Simulation summary

When vacancy-assisted scandium migration in Ir (iridium) in Fm-3m, No. 225 (on the Ir sublattice, in a pair with one Ir vacancy) is calculated with r2SCAN (remark: this method missed its lab check on differences between solutes), the activation energy of diffusion with equilibrium vacancies is 4.18 eV and the activation energy of diffusion at a fixed vacancy concentration is 2.52 eV.

When Na migration by the vacancy mechanism in Ru2Al3 in I4/mmm (on Ru's site, paired with a vacancy of Ru, rich limits set by the pure elements or spontaneous vacancies, ignoring other compounds) is calculated with optB86b-vdW on r²SCAN geometries (remark: the same calculation in r2SCAN missed its lab check; an upper bound; diffusion in real samples may be far faster), the activation energy of diffusion with equilibrium vacancies (Ru-rich) is 4.90 eV and the activation energy of diffusion with equilibrium vacancies (Al-rich) is 3.23 eV.

When Rh migration by the vacancy mechanism in NiSi2 in Fm-3m (on Si's site, paired with a vacancy of Si, rich limits set by the pure elements or spontaneous vacancies, ignoring other compounds) is calculated with PBEsol on r²SCAN geometries (remark: the same calculation in r2SCAN missed its lab check; a lower, disordered structure isn't counted; may not be converged with the cell's size; an upper bound; diffusion in real samples may be far faster), the activation energy of diffusion with equilibrium vacancies (Ni-rich) is 1.93 eV and the activation energy of diffusion with equilibrium vacancies (Si-rich) is 2.61 eV.

We ran PBEsol on r²SCAN geometries on vacancy-assisted ruthenium migration in Ti (titanium) in P6_3/mmc, No. 194 (on the Ti sublattice, in a pair with one Ti vacancy) (remark: the same calculation in r2SCAN missed its lab check on differences between solutes; a lower path may be missing) and found that its activation energy of diffusion with equilibrium vacancies is 2.65 eV and its activation energy of diffusion at a fixed vacancy concentration is 0.44 eV.

When vacancy-assisted rhenium migration in IrSi (iridium monosilicide) in Pnma, No. 62 (Ir sublattice, paired with V_Ir, lattice parameters b < a < c, rich limits at the elemental references or the onset of spontaneous vacancy formation, other compounds not considered) is calculated with PBEsol on r²SCAN geometries (remark: the same calculation in r2SCAN missed its lab check; diffusion in real samples may be far faster), the activation energy of diffusion with equilibrium vacancies (Ir-rich) is 4.81 eV and the activation energy of diffusion with equilibrium vacancies (Si-rich) is 3.36 eV.

We ran r2SCAN on vacancy-assisted bismuth migration in MoP (molybdenum phosphide) in P-6m2, No. 187 (Mo sublattice, paired with V_Mo, rich limits at the elemental references or the onset of spontaneous vacancy formation, other compounds not considered) (remark: this method missed its lab check; a structure wasn't relaxed in its final electronic state; a saddle isn't fully relaxed; an upper bound; diffusion in real samples may be far faster) and found that its activation energy of diffusion with equilibrium vacancies (Mo-rich) is 5.73 eV and its activation energy of diffusion with equilibrium vacancies (P-rich) is 4.32 eV.

When vacancy-assisted antimony migration in W (tungsten) in Pm-3n, No. 223 (on the W sublattice, in a pair with one W vacancy) is calculated with r2SCAN (remark: this method missed its lab check on differences between solutes), the activation energy of diffusion with equilibrium vacancies is 6.28 eV and the activation energy of diffusion at a fixed vacancy concentration is 2.52 eV.

When vacancy-assisted platinum migration in ZrSi2 (zirconium disilicide) in Cmcm, No. 63 (on Si's site, paired with a Si vacancy, axes c < a < b, rich limits from the pure elements or spontaneous vacancy formation, competing phases ignored) is calculated with RPBE on r²SCAN geometries (remark: the same calculation in r2SCAN missed its lab check; diffusion in real samples may be far faster), the activation energy of diffusion with equilibrium vacancies (Zr-rich) is 1.87 eV and the activation energy of diffusion with equilibrium vacancies (Si-rich) is 2.70 eV.

We ran r2SCAN on Nb migration by the vacancy mechanism in RuTi in Pm-3m (on Ti's site, paired with a vacancy of Ti, rich limits set by the pure elements or spontaneous vacancies, ignoring other compounds) (remark: this method missed its lab check; diffusion in real samples may be far faster) and found that its activation energy of diffusion with equilibrium vacancies (Ru-rich) is 4.99 eV and its activation energy of diffusion with equilibrium vacancies (Ti-rich) is 6.69 eV.

When vacancy-assisted lithium migration in N3Nb4 in I4/mmm, No. 139 (Nb sublattice, paired with V_Nb, rich limits at the elemental references or the onset of spontaneous vacancy formation, other compounds not considered) is calculated with PBEsol on r²SCAN geometries (remark: the same calculation in r2SCAN missed its lab check; diffusion in real samples may be far faster), the activation energy of diffusion with equilibrium vacancies (Nb-rich) is 5.66 eV and the activation energy of diffusion with equilibrium vacancies (N-rich) is 3.62 eV.

We ran PBEsol on r²SCAN geometries on vacancy-assisted rhodium migration in Mo2C (dimolybdenum carbide) in Pbcn, No. 60 (Mo-site substitution plus Mo vacancy, a < c < b cell convention, element-rich limits at the elemental phases or spontaneous vacancy onset, ignoring other compounds) (remark: the same calculation in r2SCAN missed its lab check; diffusion in real samples may be far faster) and found that its activation energy of diffusion with equilibrium vacancies (Mo-rich) is 5.39 eV and its activation energy of diffusion with equilibrium vacancies (C-rich) is 5.09 eV.

When vacancy-assisted beryllium migration in TaC (tantalum monocarbide) in Fm-3m, No. 225 (C sublattice, paired with V_C, rich limits at the elemental references or the onset of spontaneous vacancy formation, other compounds not considered) is calculated with RPBE on r²SCAN geometries (remark: the same calculation in r2SCAN missed its lab check; diffusion in real samples may be far faster), the activation energy of diffusion with equilibrium vacancies (Ta-rich) is 2.59 eV and the activation energy of diffusion with equilibrium vacancies (C-rich) is 3.00 eV.

We ran optB86b-vdW on r²SCAN geometries on Co migration by the vacancy mechanism in HfC in Fm-3m (on C's site, paired with a vacancy of C, rich limits set by the pure elements or spontaneous vacancies, ignoring other compounds) (remark: the same calculation in r2SCAN missed its lab check; a lower path may be missing; diffusion in real samples may be far faster) and found that its activation energy of diffusion with equilibrium vacancies (Hf-rich) is 2.17 eV and its activation energy of diffusion with equilibrium vacancies (C-rich) is 3.59 eV.

We ran r2SCAN on vacancy-assisted magnesium migration in W2C (tungsten semicarbide) in P-31m, No. 162 (W sublattice, paired with V_W, rich limits at the elemental references or the onset of spontaneous vacancy formation, other compounds not considered) (remark: this method missed its lab check; diffusion in real samples may be far faster) and found that its activation energy of diffusion with equilibrium vacancies (W-rich) is 4.54 eV and its activation energy of diffusion with equilibrium vacancies (C-rich) is 4.49 eV.

We ran RPBE on r²SCAN geometries on La migration by the vacancy mechanism in RuAl in Pm-3m (on Al's site, paired with a vacancy of Al, rich limits set by the pure elements or spontaneous vacancies, ignoring other compounds) (remark: the same calculation in r2SCAN missed its lab check; a structure wasn't relaxed in its final electronic state; an upper bound; the vacancy wasn't relaxed in its final electronic state; diffusion in real samples may be far faster) and found that its activation energy of diffusion with equilibrium vacancies (Ru-rich) is 4.79 eV and its activation energy of diffusion with equilibrium vacancies (Al-rich) is 6.06 eV.

We ran r2SCAN on vacancy-assisted silicon migration in HfB2 (hafnium diboride) in P6/mmm, No. 191 (Hf sublattice, paired with V_Hf, rich limits at the elemental references or the onset of spontaneous vacancy formation, other compounds not considered) (remark: this method missed its lab check; may not be converged with the cell's size; diffusion in real samples may be far faster) and found that its activation energy of diffusion with equilibrium vacancies (Hf-rich) is 8.25 eV and its activation energy of diffusion with equilibrium vacancies (B-rich) is 5.04 eV.

When Hf migration by the vacancy mechanism in TiSi in Pnma (on Ti's site, paired with a vacancy of Ti, axes b < c < a, rich limits set by the pure elements or spontaneous vacancies, ignoring other compounds) is calculated with PBEsol on r²SCAN geometries (remark: the same calculation in r2SCAN missed its lab check; diffusion in real samples may be far faster), the activation energy of diffusion with equilibrium vacancies (Ti-rich) is 6.94 eV and the activation energy of diffusion with equilibrium vacancies (Si-rich) is 5.23 eV.

When Rh migration by the vacancy mechanism in V2N in P-31m (on V's site, paired with a vacancy of V, rich limits set by the pure elements or spontaneous vacancies, ignoring other compounds) is calculated with RPBE on r²SCAN geometries (remark: the same calculation in r2SCAN missed its lab check; diffusion in real samples may be far faster), the activation energy of diffusion with equilibrium vacancies (V-rich) is 4.66 eV and the activation energy of diffusion with equilibrium vacancies (N-rich) is 3.39 eV.

When Fe migration by the vacancy mechanism in TiAlN2 in I41/amd (an ordered alloy, on N's site, paired with a vacancy of N) is calculated with RPBE on r²SCAN geometries (remark: the same calculation in r2SCAN missed its lab check; a lower path may be missing; diffusion in real samples may be far faster), the activation energy of diffusion with equilibrium vacancies (against N2) is 5.15 eV.

We ran r2SCAN on vacancy-assisted tantalum migration in RuSi (ruthenium monosilicide) in Pm-3m, No. 221 (Si sublattice, paired with V_Si, rich limits at the elemental references or the onset of spontaneous vacancy formation, other compounds not considered) (remark: this method missed its lab check; may not be converged with the cell's size; diffusion in real samples may be far faster) and found that its activation energy of diffusion with equilibrium vacancies (Ru-rich) is 4.33 eV and its activation energy of diffusion with equilibrium vacancies (Si-rich) is 4.60 eV.

When vacancy-assisted titanium migration in IrO2 (iridium dioxide) in P4_2/mnm, No. 136 (Ir sublattice, paired with V_Ir, rich limits at the elemental references or the onset of spontaneous vacancy formation, other compounds not considered) is calculated with r2SCAN (remark: this method missed its lab check; a lower path may be missing; diffusion in real samples may be far faster), the activation energy of diffusion with equilibrium vacancies (Ir-rich) is 8.61 eV and the activation energy of diffusion with equilibrium vacancies (O-rich) is 5.75 eV.

We ran PBEsol on r²SCAN geometries on Pd migration by the vacancy mechanism in TiSi2 in Cmcm (on Si's site, paired with a vacancy of Si, axes a < c < b, rich limits set by the pure elements or spontaneous vacancies, ignoring other compounds) (remark: the same calculation in r2SCAN missed its lab check; diffusion in real samples may be far faster) and found that its activation energy of diffusion with equilibrium vacancies (Ti-rich) is 1.48 eV and its activation energy of diffusion with equilibrium vacancies (Si-rich) is 2.49 eV.

When vacancy-assisted antimony migration in Ni2Si (dinickel silicide) in Pnma, No. 62 (Sb_Ni + V_Ni start, lowest-energy pair with Sb on the Si site, axes b < a < c, rich limits from the elemental phases or spontaneous vacancy formation, competing phases ignored) is calculated with r2SCAN (remark: this method missed its lab check; an upper bound; diffusion in real samples may be far faster), the activation energy of diffusion with equilibrium vacancies (Ni-rich) is 1.93 eV and the activation energy of diffusion with equilibrium vacancies (Si-rich) is 1.14 eV.

When vacancy-assisted vanadium migration in AlOs in Pm-3m, No. 221 (V on an Os site next to an Os vacancy, the lowest-energy complex having V shifted to Al's site, μ limits set by elemental references or spontaneous vacancies, other phases excluded) is calculated with PBEsol on r²SCAN geometries (remark: the same calculation in r2SCAN missed its lab check; an upper bound; diffusion in real samples may be far faster), the activation energy of diffusion with equilibrium vacancies (Os-rich) is 3.79 eV and the activation energy of diffusion with equilibrium vacancies (Al-rich) is 3.08 eV.

We ran r2SCAN on vacancy-assisted tin migration in WC (tungsten carbide) in P-6m2, No. 187 (W sublattice, paired with V_W, rich limits at the elemental references or the onset of spontaneous vacancy formation, other compounds not considered) (remark: this method missed its lab check; diffusion in real samples may be far faster) and found that its activation energy of diffusion with equilibrium vacancies (W-rich) is 9.77 eV and its activation energy of diffusion with equilibrium vacancies (C-rich) is 9.31 eV.

We ran RPBE on r²SCAN geometries on vacancy-assisted beryllium migration in TiC (titanium monocarbide) in Fm-3m, No. 225 (Ti sublattice, paired with V_Ti, rich limits at the elemental references or the onset of spontaneous vacancy formation, other compounds not considered) (remark: the same calculation in r2SCAN missed its lab check; a lower path may be missing; may be too low, as another hop didn't converge; diffusion in real samples may be far faster) and found that its activation energy of diffusion with equilibrium vacancies (Ti-rich) is 7.44 eV and its activation energy of diffusion with equilibrium vacancies (C-rich) is 6.94 eV.

We ran RPBE on r²SCAN geometries on Pd migration by the vacancy mechanism in Pd2Si in P-62m (self-diffusion, rich limits set by the pure elements or spontaneous vacancies, ignoring other compounds) (remark: the same calculation in r2SCAN missed its lab check; diffusion in real samples may be far faster) and found that its activation energy of diffusion with equilibrium vacancies (Pd-rich) is 2.25 eV and its activation energy of diffusion with equilibrium vacancies (Si-rich) is 1.26 eV.